Simulation summary

Crystal	Space group	System	Method	Remark	Result
zinc-blende GeSi	-	fluorine at an interstitial site	r²SCAN with HSE06 band edges	a lower state may be missing	transition level above valence band (+1/-1) 0.32 eV; transition level below conduction band (+1/-1) 0.78 eV
planar-constrained hexagonal h-GaN doped with Hf on 18.8% of cation sites and charge-balanced by 6.25% cation vacancies	-	stress-free, one quasi-random Ga36Hf9N48 cell	r²SCAN+rVV10	-	volume per cation site 23.05 Å³; c/a ratio 1.371
bare W(110) versus amorphous Si3N4 with 4.3 NH2 and 4.3 NH per nm²	-	initial uptake of MoCl5 after the inhibitor benzaldehyde (100 Pa; a layer with a one-molecule gap in each cell wherever it stays), precursor at 10 Pa	transition-state theory on r²SCAN+rVV10 (no better than guessing on published processes)	this method missed its lab check on sticking probabilities; first steps on ideal surfaces, not a film's selectivity; one patch of a glass that a learned potential made; the slab has a lower form; this approach missed its lab check on selectivity; uptake on Si3N4 may be too high; uptake on W(110) may be too high	log10 of the uptake rate on W(110) over that on Si3N4 (250 °C) 0.0; log10 of the uptake rate on W(110) over that on Si3N4 (400 °C) 0.1; log10 of the uptake rate on W(110) over that on Si3N4 (550 °C) 0.5
WSi2	I4/mmm, No. 139	C11b structure, in shear on (011) along [100], other stresses relaxed	DFT (r2SCAN)	not checked against measurements; in r2SCAN an instability sets in before the peak	engineering shear strain at the peak stress 17.5 %
ScAl7N8	Cm	Ru on Al's site, an ordered alloy, on the 2a site with 4 N neighbours at a mean 1.91 Å	hybrid DFT (HSE06)	-	emission width at 300 K (electron capture at charge +1) 0.64 eV
In2O3 in the amorphous phase	-	O atom (bonded to 4 In; 2.96 Å from the defect) at interstitial H (charge -1; as H on metal; nearest metals In at 1.7 Å, In at 2.0 Å, In at 3.0 Å, In at 3.1 Å and In at 3.1 Å)	DFT (r2SCAN)	such values missed their lab check; a learned potential made the glass; usually not the lowest form at this charge; includes a lasting rearrangement of the glass	quadrupole coupling C_Q of ¹⁷O -2.12 MHz; field-gradient asymmetry η 0.66
α-Al2O3	-	beryllium replacing aluminum, charge +3, Be relaxed off the site, no free-carrier scattering, averaged over directions	r²SCAN + T-matrix and Boltzmann transport	this method missed its lab check on dopants that give free carriers; the defect's scattering is probably a little low	threshold defect concentration (lowering the lattice thermal conductivity at 300 K by 10%) 2.7e+19 cm⁻³; threshold defect concentration (lowering the lattice thermal conductivity at 300 K by 50%) 3.9e+20 cm⁻³
restructured amorphous Si3N4 with fluorine and NH	-	one impact of a neutral 25 eV Ar atom, incident along the normal, aimed at a point 0.1 Å from the highest Si atom, on a line that passes 0.69 Å from F 0.6 Å above the top and 0.10 Å from Si 0.8 Å below the top, slab at 0 K, at the moment of the greatest force on the projectile	r²SCAN+rVV10 on r²SCAN geometries	not checked against measurements; one trajectory, not a mean; a learned potential made the glass	potential energy (relative to the slab at rest and the projectile far away) 7.70 eV
reaction Ir(EtCp)(cod)* → Ir(cyclo[C(CHCH3)CHCHCHCH])(cod)* + H* on Ir(111)	-	cod: 1,5-cyclooctadiene	RPBE//rev-vdW-DF2	this method puts whole depositions too far uphill	reaction energy (each species adsorbed separately) -1.21 eV
melt-quenched amorphous InGaZnO4 (quench rate 270 K/ps)	-	O atom (neighbours Ga at 1.89 Å (which has 5 O), Ga at 1.92 Å (4 O), Zn at 1.93 Å (4 O); 3.53 Å from the defect) at interstitial H (charge -1; as H on metal; nearest metals Ga at 1.7 Å, Zn at 1.8 Å, Zn at 2.6 Å, In at 3.0 Å and Ga at 3.1 Å)	HSE06 ΔSCF on r²SCAN geometries	not checked against measurements; a learned potential made the glass; usually not the lowest form at this charge; without the cell's charged background, about 0.2 eV higher per unit of positive charge	core-level O 1s binding-energy shift (relative to its element's mean in the defect-free film) -0.21 eV
gas-phase DEA reaction IrCl3(OH) + e⁻ → IrCl2(OH)⁻ + Cl	-	-	r²SCAN-D4//ωB97X-D3(BJ)	not checked against measurements	thermochemical threshold energy at 0 K 0.12 eV
Si(111), with one H on each top Si atom	-	etch step (*Si)3SiH + F2(g) → (*Si)3SiF + HF(g) (F2 replacing H), 1.15 nm² cell	rev-vdW-DF2//r²SCAN+rVV10	r2SCAN+rVV10 missed its lab check on barriers; a lower path may exist; no saddle was found	overall barrier (largest rise from any state to a later one, desorption included) 0.12 eV
amorphous In-Ga oxide (In:Ga = 1:1)	-	O atom (neighbours In at 2.09 Å (which has 5 O), In at 2.09 Å (5 O), In at 2.15 Å (6 O); 2.42 Å from the defect) at an O vacancy (charge +2; the missing O was bonded to 3 In and 1 Ga; nearest metals Ga at 2.0 Å, In at 2.3 Å, In at 2.5 Å, In at 2.7 Å and In at 3.3 Å), 1 eV broadening, energy scale calibrated to ZnO's measured peak	r²SCAN with a full core hole	not checked against measurements; a learned potential made the glass	peak cross-section of the O K-edge absorption (1st of 3 peaks) 0.88 Mb; peak cross-section of the O K-edge absorption (2nd of 3 peaks) 0.80 Mb; peak cross-section of the O K-edge absorption (3rd of 3 peaks) 0.36 Mb
one Ni atom on free-standing pristine monolayer 1H-WSe2, at 2% biaxial tension	-	where it lands	r²SCAN+rVV10	-	Bader charge of Ni -0.11 e; Hirshfeld moment of Ni 0.00 μB; net spin moment 0 μB; shortest Ni-Se distance 2.29 Å; shortest Ni-W distance 2.33 Å
amorphous In-Ga-Zn-O (In:Ga:Zn = 5:1:3)	-	In atom (bonded to 6 O; 2.55 Å from the defect) at interstitial H (charge -1; as a hydroxyl; nearest metals Ga at 2.4 Å, Ga at 2.5 Å, In at 2.6 Å, Zn at 3.0 Å and In at 3.1 Å)	DFT (r2SCAN)	not checked against measurements; a learned potential made the glass; it may ionize in a larger cell; metals trap two of the electrons, and in HSE06 such forms are almost never as stable as charge +1; includes a lasting rearrangement of the glass; without the cell's charged background, about 0.2 eV higher per unit of positive charge; with the core hole its sign may differ	initial-state In 1s binding-energy shift (relative to its element's mean in the defect-free film) -0.13 eV; initial-state In 1s binding-energy shift (relative to the same atom without the defect) -0.06 eV
clean (101) face of TiO2 in the anatase structure	-	C atom (in C5HF6O2; bonded to 3 F and C; one of 2 alike) of reacted hexafluoroacetylacetone (enol) (split into C5HF6O2 (on Ti) and H (on O)), coverage 0.86 per nm²	PBEsol ΔSCF on r²SCAN+rVV10 geometries	its lab check passed, but had no case like this; other products may be lower	core-level C 1s binding energy (from the vacuum level of the adsorbate-free surface, calibrated to one measured line) 297.40 eV
surface reaction MoO2(C2H5)I* + H* ⟶ MoO2I* + C2H6* on the Mo(110) slab	-	-	harmonic transition-state theory on rev-vdW-DF2	this method missed its lab check on barriers; a bond is so stretched that an adsorbate may be little more than its pieces; only an estimate, as no saddle converged	log10 of the backward rate constant in s⁻¹ (300 °C, per site at unit coverages) 7.0
the aqueous conversion of [Pb(NH3)(H2O)5]²⁺ (pentagonal pyramidal, singlet) to [Pb(NH3)(H2O)4]²⁺ (square pyramidal, singlet)	-	balanced by liquid water	ωB97M-V/SMD//B3LYP-D4 with 12 explicit outer waters and a learned potential's vibrations	not checked against measurements; unsure by about 10 kJ/mol	standard Gibbs energy change at 25 °C 18.0 kJ/mol
amorphous In-Ga-Zn-O (In:Ga:Zn = 4:1:1)	-	In atom (bonded to 6 O at 2.08 to 2.41 Å), defect-free, quenched sample 3	DFT (r2SCAN)	such values missed their lab check, which had only other elements; a learned potential made the glass	quadrupole coupling C_Q of ¹¹⁵In -128 MHz; field-gradient asymmetry η 0.49
amorphous SiO2 with 4.1 OH per nm²	-	reaction O-H* + Si(nPr)Cl3 → O-Si(nPr)Cl2* + HCl (Si(nPr)Cl3 = trichloro(propyl)silane), 1.45 nm² cell, gas at 10 Pa	transition-state theory on ωB97M-V//r²SCAN+rVV10	not checked against measurements; one patch of a glass that a learned potential made; the slab has a lower form	Arrhenius activation energy of desorption of the gaseous product (250 °C) 0.35 eV; log10 of the rate constant of desorption of the gaseous product in s⁻¹ (250 °C) 11.7
amorphous In-Ga-Zn-O (In:Ga:Zn = 10:1:1)	-	O atom (bonded to 4 In; 2.77 Å from the defect) at an O vacancy (charge +2; the missing O was bonded to 2 In, 1 Ga and 1 Zn; nearest metals Zn at 1.9 Å, In at 2.3 Å, In at 2.5 Å, Ga at 2.5 Å and Ga at 3.6 Å)	HSE06 on r²SCAN geometries	such values missed their lab check; a learned potential made the glass	quadrupole coupling C_Q of ¹⁷O 1.69 MHz
bare (100) face of TiN	-	bis(cyclopentadienyl)dihydridomolybdenum adsorbed on a full inhibitor layer of bis(dimethylamino)dimethylsilane (bound by SiMe2(NMe2)2 → SiC4H12N* + C2H6N*; 1.1 per nm²), less one molecule per cell,, 1.78 nm² cell	r²SCAN+rVV10	-	shortest distance from the molecule's H to the surface's Ti 1.97 Å; shortest distance from the molecule's C to the surface's Ti 2.39 Å; shortest distance from the molecule's Mo to the surface's N 2.16 Å; height of the precursor's Mo above the undisturbed layer's top heavy atom -0.8 Å; net Bader charge of the adsorbed molecule -0.94 e
chlorine interstitial defect in amorphous In-Ga-Zn oxide of metal composition In:Ga:Zn = 3:2:1	-	at a site where it rests at charge -1 as a chloride ion, with Cl bonded to In at 2.47 Å, In at 2.57 Å, In at 2.82 Å, Fermi level at the conduction band minimum, against ½Cl2	HSE06 (relaxed in HSE06)	a learned potential made the glass; not checked against measurements; one site in one model	formation energy (charge -1) -0.46 eV
H2S adsorbed on the amorphous HfO2 surface carrying 6.7 OH per square nanometre	-	coverage 0.84 per nm², intact	RPBE-D3//r²SCAN+rVV10	not checked against measurements; one small patch, and a learned potential made the glass	adsorption energy (negative if bound) -0.56 eV